DFT results

Compound, Space group, Case, Method, Remark, E_vac − E_CBM [eV]
2H-WTe2, -, "freestanding sheet, thickness of 2 layers", r2SCAN, -, 3.62
trigonal MoSeTe, No. 156, "freestanding sheet, thickness of 2 layers", rev-vdW-DF2, doubtful, 4.96
BiSbTe3, R3m, "sheet, 2 layers", PBEsol+D3(BJ), doubtful, 4.51
tetragonal ordered Ga0.6Al0.4Sb, No. 119, "(100) facet, 6.6-Å-thick slab", PBE+D3(BJ), -, 4.45